First-principles data

* (21-31) twin boundary in hcp ruthenium containing cobalt impurities, taking the place of ruthenium atoms, 3.21 solute atoms per square nanometre: PBEsol (remark: the functionals differ on the solute's moment) Co solute magnetic moment 0.00 μB